| Formula | Symmetry | Case | Method | Number of surviving C vacancies | Number of surviving Si vacancies | Number of surviving interstitials, off-site atoms and antisites | Number of same-species replacements | Final PKA displacement [Å] |
|---|---|---|---|---|---|---|---|---|
| silicon carbide | #186 | C recoil, 4H polytype, on one of the polytype's inequivalent sites, bonded to 4 Si, 192-atom cell at 0 K, kicked about 3° off [10-10], 59° from pointing at a bonded neighbour, on a line that passes 0.7 Å from the Si atom 3.5 Å ahead, one trajectory after a recoil of 32.6 eV | r2SCAN molecular dynamics | 1 | 0.00 | 2 | 0.00 | 5.7 |